Computed values

Compound & System & Method & Remark & Result \\
\hline
F occupying the oxygen site in amorphous 2:3:1 In-Ga-Zn oxide & O site originally coordinated by two Ga (1.88, 2.02 Å), Zn (2.12 Å) and In (2.22 Å), E$_F$ at the CBM, referenced to ½F$_2$ and ½O$_2$ & DFT-HSE06 & a learned potential made the glass; not checked against measurements; one site in one model; includes a lasting rearrangement of the glass & formation energy at charge +1 -0.90 eV \\
COOH adsorbed on Rh(211) precovered with 5.6 Cl per nm² & 1.07 nm² cell & optB88-vdW//rev-vdW-DF2 & the same calculation in rev-vdW-DF2 missed its lab check on clean surfaces; the layer rearranges into a higher form than its reference, and a lower one may exist & E$_{form}$ (ref. H$_2$O(g), CH$_4$(g), H$_2$(g)) 1.59 eV; adsorption energy penalty vs. the clean surface (positive = weaker binding) 0.70 eV \\
atomic H adsorbed on Ru(10-15) precovered with 1.2 dmbd per nm² & 1.69 nm² cell, dmbd: 2,3-dimethylbutadiene & RPBE//rev-vdW-DF2 & the same calculation in rev-vdW-DF2 missed its lab check on clean surfaces & E$_{form}$ (ref. H$_2$(g)) -0.57 eV \\
O_i in the interfacial region of GeO$_2$ on Ge(001) & interface 1, 1.2 Å on the Ge side, 2 Ge coordination for charge 0, 2 Ge coordination for charge -2, E$_F$ = E$_V$ of Ge, μ referenced to O$_2$ molecules & DFT-HSE06 & one site in one model; its rebonding leaves an atom further out short of a bond; not converged with the cell's size; its depth differs with its charge; not checked against measurements & formation energy of the defect with charge q = -2 -0.02 eV \\
In_P close to the Al$_2$O$_3$–InP(001) interface, InP In-terminated & 1.1 Å into the InP from interface 2, the lower cation-terminated (001) face of InP against Al2O3, at a site bonded to 4 In, Fermi level at the VBM of InP, against tetragonal In and black P & HISS & one site in one model; includes a wider rearrangement of the stack; a hybrid's energy for a metal is a doubtful reference; not checked against measurements & formation energy of the defect with charge q = +4 -0.87 eV; formation energy of the defect with charge q = +3 -0.68 eV; formation energy of the defect with charge q = +2 -0.49 eV; formation energy of the defect with charge q = +1 0.78 eV; formation energy of the defect with charge q = 0 1.71 eV; formation energy of the defect with charge q = -2 4.93 eV \\
SiH2CH3 adsorbed on Ni-terminated δ-Ni2Si(100) (axes b < a < c) precovered with 2.9 CH2CHCH2 per nm² & 1.05 nm² cell & RPBE//rev-vdW-DF2 & the same calculation in rev-vdW-DF2 missed its lab check on clean surfaces; the layer rearranges into a higher form than its reference, and a lower one may exist & E$_{form}$ (ref. CH$_4$(g), SiH$_4$(g), H$_2$(g)) 0.21 eV; adsorption energy penalty vs. the clean surface (positive = weaker binding) 1.15 eV \\
Ga vacancy near the SiO$_2$/GaN interface, polar faces & 3.9 Å into the GaN from interface 2, the N face, (000-1), of GaN against SiO2, at a site bonded to 4 N, Fermi level at the VBM of GaN, against α-Ga & DFT-HSE06 & one site in one model; the defect moves or rebonds away from this site; not converged with the cell's size; an unsure charge correction; a hybrid's energy for a metal is a doubtful reference; not checked against measurements & formation energy of the defect with charge q = +4 4.12 eV; formation energy of the defect with charge q = +3 4.26 eV \\
SiH3SiH2SiH2 adsorbed on Ni/Si-terminated NiSi(111) precovered with 7.8 Ni per nm² & 1.16 nm² cell & optB88-vdW//rev-vdW-DF2 & the same calculation in rev-vdW-DF2 missed its lab check on clean surfaces; an adsorbate has partly split; an adsorbed state may be short-lived & formation energy relative to SiH$_4$(g) and H$_2$(g) -3.57 eV; adsorption energy penalty vs. the clean surface (positive = weaker binding) -2.57 eV \\